Calculated properties

Compound; Space group; Case; Method; Remark; Result
beta-silicon nitride; #176; Si-Hf pair (Si_{N}–Hf_{Si}), charge -2, spin 1/2, on the N site with 3 Si at a mean 1.74 Å, about C1 symmetry, nucleus: Si with 3 N at 1.78 to 1.83 Å and 1 Si at 2.39 Å, 2.39 Å from the atom with the most spin; HSE06; -; "Voronoi atomic spin population ρ 0.172 electrons; local s-channel spin population (PAW-sphere projection) -0.001 electrons; PAW-sphere p spin population of the atom 0.032 electrons; integrated d spin density inside the atomic PAW sphere 0.028 electrons"
4H-silicon carbide; -; Ga-Ga pair (Ga_{Si}–Ga_{Si}), 4H polytype, charge -1, spin 1/2, on the hexagonal site of Si and the hexagonal site of Si, about Cs symmetry, nucleus: C with 4 Si at 1.88 to 1.89 Å, 6.15 Å from the atom with the most spin, mean of 2 alike; r2SCAN on HSE06 geometries; -; Voronoi atomic spin population ρ 0.024 electrons
diamond-cubic germanium; #227; vanadium in an interstitial position, at the measured lattice, charge +1, spin 2, about Td symmetry, nucleus: Ge with 4 Ge at 2.45 Å, 4.71 Å from the atom with the most spin, mean of 12 alike; HSE06; a mean over unlike nuclei or directions; "Voronoi atomic spin population ρ 0.004 electrons; local s-channel spin population (PAW-sphere projection) 0.001 electrons; PAW-sphere p spin population of the atom -0.001 electrons; integrated d spin density inside the atomic PAW sphere 0.001 electrons"
ordered Hf0.5Zr0.5O2; #7; W-La pair (W_{Hf}–La_{Zr}), polar orthorhombic phase, Hf and Zr in alternate (001) planes, charge 0, spin 1/2, about C1 symmetry, nucleus: La with 8 O at 2.29 to 2.89 Å, part of the defect, 3.74 Å from the atom with the most spin; DD-PBE0 on HSE06 geometries; -; Voronoi atomic spin population ρ 0.001 electrons
α-quartz silicon dioxide; -; Na-C pair (Na_{i}–C_{O}), charge 0, spin 1/2, about C1 symmetry, nucleus: Si with 3 O at 1.60 to 1.65 Å and 1 C at 1.85 Å, part of the defect, 1.85 Å from the atom with the most spin; r2SCAN on HSE06 geometries; -; Voronoi atomic spin population ρ 0.011 electrons
monoclinic hafnia; #14; vacancy-W pair (V_{O}–W_{Hf}), charge -2, spin 1, on the O site with 3 Hf at a mean 2.08 Å, about C1 symmetry, nucleus: Hf with 6 O at 2.07 to 2.40 Å and 1 W at 2.77 Å, 2.77 Å from the atom with the most spin; r2SCAN on HSE06 geometries; the ground state is unsure; Voronoi atomic spin population ρ 0.113 electrons
hexagonal lanthana; #164; Sb substitutional on La (Sb_{La}), charge +1, spin 1/2, about C3v symmetry, nucleus: La with 7 O at 2.34 to 2.66 Å, 3.65 Å from the atom with the most spin, mean of 3 alike; r2SCAN on HSE06 geometries; this charge is never the stable one; Voronoi atomic spin population ρ 0.002 electrons
zinc-blende Si0.5Ge0.5; -; Mn in an interstitial position (Mn_{i}), an ordered alloy, charge +2, spin 5/2, about Td symmetry, nucleus: Mn with 4 Si at 2.51 to 2.52 Å and 6 Ge at 2.83 Å, part of the defect and with the most spin; HSE06; -; "Voronoi atomic spin population ρ 4.266 electrons; local s-channel spin population (PAW-sphere projection) 0.029 electrons; PAW-sphere p spin population of the atom 0.029 electrons; integrated d spin density inside the atomic PAW sphere 4.077 electrons"
rutile titania; #136; Pd substitutional on Ti (Pd_{Ti}), charge -1, spin 1/2, about D2h symmetry, nucleus: Pd with 6 O at 2.02 to 2.11 Å, part of the defect and with the most spin; PBEsol on HSE06 geometries; -; Voronoi atomic spin population ρ 0.487 electrons
cubic Y2O3; Ia-3; F on O's site next to N on O's site, charge -1, spin 1/2, about C1 symmetry, nucleus: F with 4 Y at 2.30 to 2.46 Å, part of the defect, 2.32 Å from the atom with the most spin; PBEsol on HSE06 geometries; this charge is never the stable one; Voronoi atomic spin population ρ 0.085 electrons
c-silicon; -; Te-Ge pair (Te_{Si}–Ge_{Si}), charge +1, spin 1/2, about C3v symmetry, nucleus: Si with 4 Si at 2.35 to 2.36 Å, 10.06 Å from the atom with the most spin, mean of 3 alike; DD-PBE0 on HSE06 geometries; "probably depends on the cell's size; sensitive to the k-mesh"; Voronoi atomic spin population ρ 0.005 electrons
sinoite (disilicon dinitride oxide); -; P-C pair (P_{Si}–C_{N}), charge -1, spin 1/2, about C1 symmetry, nucleus: C with 1 P at 1.71 Å and 2 Si at 1.77 Å, part of the defect, 1.71 Å from the atom with the most spin; r2SCAN on HSE06 geometries; this charge is never the stable one; Voronoi atomic spin population ρ 0.013 electrons
beta-Ga2O3; C2/m; S on O's site, charge +3, spin 1/2, on the O site with 3 Ga at a mean 1.91 Å, about C1 symmetry, nucleus: Ga with 5 O at 1.89 to 2.03 Å and 1 S at 2.51 Å, 2.51 Å from the atom with the most spin; PBEsol on HSE06 geometries; this charge is never the stable one; Voronoi atomic spin population ρ 0.012 electrons
zircon-type hafnium orthosilicate; -; Y-Al pair (Y_{Hf}–Al_{Si}), charge -1, spin 1/2, about Cs symmetry, nucleus: Hf with 8 O at 2.02 to 2.30 Å, 4.47 Å from the atom with the most spin; PBEsol on HSE06 geometries; -; Voronoi atomic spin population ρ -0.001 electrons
wurtzite AlN; P63mc; Hf on Al's site next to Zr on Al's site, charge 0, spin 1, about Cs symmetry, nucleus: Al with 4 N at 1.86 to 1.90 Å, 3.2 Å from the atom with the most spin, mean of 2 alike; PBEsol on HSE06 geometries; the ground state is unsure; Voronoi atomic spin population ρ 0.008 electrons
cassiterite (stannic oxide); -; Zn-Ta pair (Zn_{Sn}–Ta_{Sn}), charge +1, spin 1, about C1 symmetry, nucleus: Sn with 6 O at 2.01 to 2.15 Å, 2.15 Å from the atom with the most spin, mean of 2 alike; HSE06; -; "Voronoi atomic spin population ρ -0.006 electrons; local s-channel spin population (PAW-sphere projection) -0.004 electrons; PAW-sphere p spin population of the atom -0.007 electrons; integrated d spin density inside the atomic PAW sphere -0.002 electrons; Nf↑ − Nf↓ in the atom's PAW sphere 0.001 electrons"
C; Fd-3m; Be on C's site next to Mg on C's site, charge +1, spin 1/2, about Cs symmetry, nucleus: C with 4 C at 1.54 to 1.55 Å, 2.39 Å from the atom with the most spin, mean of 2 alike; r2SCAN on HSE06 geometries; -; Voronoi atomic spin population ρ 0.031 electrons
antiferrodistortive STO; -; Co substitutional on Ti (Co_{Ti}), charge -1, spin 2, about C1 symmetry, nucleus: Ti with 6 O at 1.87 to 2.04 Å, 3.88 Å from the atom with the most spin; r2SCAN on HSE06 geometries; "the ground state is unsure; some of the distortion may be the host's own"; Voronoi atomic spin population ρ 0.013 electrons
monoclinic zirconium dioxide; #14; Ti-Si pair (Ti_{Zr}–Si_{Zr}), charge -1, spin 1/2, about C1 symmetry, nucleus: Si with 4 O at 1.64 to 1.71 Å and 1 Ti at 2.84 Å, part of the defect, 2.84 Å from the atom with the most spin; DD-PBE0 on HSE06 geometries; -; Voronoi atomic spin population ρ 0.001 electrons
wurtzite gallium(III) nitride; -; Zn-Be pair (Zn_{Ga}–Be_{Ga}), charge -1, spin 1/2, about C1 symmetry, nucleus: Ga with 4 N at 1.95 to 1.97 Å, 4.59 Å from the atom with the most spin; HSE06; -; "Voronoi atomic spin population ρ 0.006 electrons; PAW-sphere p spin population of the atom 0.006 electrons; integrated d spin density inside the atomic PAW sphere 0.002 electrons"
alpha-Al2O3; R-3c; Bi on Al's site, charge +1, spin 1/2, about C3 symmetry, nucleus: Bi with 6 O at 2.08 to 2.22 Å, part of the defect and with the most spin; HSE06; -; "Voronoi atomic spin population ρ 0.247 electrons; local s-channel spin population (PAW-sphere projection) 0.262 electrons; PAW-sphere p spin population of the atom -0.033 electrons"
wurtzite ZnO; P63mc; Ag on Zn's site next to Li on Zn's site, charge 0, spin 1, about Cs symmetry, nucleus: Zn with 4 O at 1.92 to 2.01 Å, 3.34 Å from the atom with the most spin, mean of 2 alike; r2SCAN on HSE06 geometries; -; Voronoi atomic spin population ρ 0.008 electrons
zircon (ZrSiO4); -; Al substitutional on Si (Al_{Si}), charge +1, spin 1, about C2 symmetry, nucleus: Zr with 8 O at 2.06 to 2.30 Å, 2.22 Å from the atom with the most spin, mean of 2 alike; r2SCAN on HSE06 geometries; a lower, rearranged state exists; Voronoi atomic spin population ρ -0.012 electrons
zinc-blende GaP; F-43m; Hg on Ga's site, charge 0, spin 1/2, about Cs symmetry, nucleus: P with 4 Ga at 2.35 to 2.37 Å, 3.76 Å from the atom with the most spin; PBEsol on HSE06 geometries; "probably depends on the cell's size; sensitive to the k-mesh"; Voronoi atomic spin population ρ 0.022 electrons
cubic gallium(III) arsenide; -; S-Ga pair (S_{As}–Ga_{As}), charge +1, spin 1, about Cs symmetry, nucleus: Ga with 3 As at 2.44 to 2.47 Å and 1 Ga at 2.52 Å, 2.52 Å from the atom with the most spin; HSE06; the ground state is unsure; "Voronoi atomic spin population ρ 0.160 electrons; local s-channel spin population (PAW-sphere projection) 0.018 electrons; PAW-sphere p spin population of the atom 0.113 electrons; integrated d spin density inside the atomic PAW sphere 0.015 electrons"